Computed values

tetragonal InO8P2Y [No. 119]
functional: HSE06 hybrid DFT
remark: doubtful: it includes the strain energy of another functional's geometry
excess enthalpy over a mechanical mixture of I41/amd YPO4 and I41/amd InPO4: 8.195 meV per atom